Relaxed structures from a DFT study of the aqueous cleavage of the In-N bond of InCl2(H2O)-NH2 (a cluster model of InN) by HBr; 3 further explicit waters, its parts already together

They can include metastable forms and fragments. Learned potentials proposed many of the starting structures.

The products' complex (1 Br, 2 Cl, 11 H, 1 In, 1 N and 4 O atoms, singlet), relaxed in B3LYP-D4 in a continuum of water:
20
pbc="F F F"
O 0.264 0.883 -1.391
In -0.983 1.165 0.605
Cl -2.144 3.004 -0.608
Cl 0.91 2.575 1.476
N 2.608 -0.272 0.89
Br -2.494 1.05 2.768
O -0.008 -0.709 0.989
O -2.518 -0.213 -0.59
O -0.428 -1.789 -1.373
H 0.141 -0.044 -1.694
H -0.181 -2.701 -1.583
H -1.983 -0.9 -1.053
H 3.156 -0.752 1.611
H 2.975 -0.523 -0.034
H 1.562 -0.529 0.964
H -0.331 -1.096 1.817
H -0.065 1.443 -2.113
H -2.966 0.29 -1.29
H -0.197 -1.625 -0.414
H 2.685 0.744 1.023
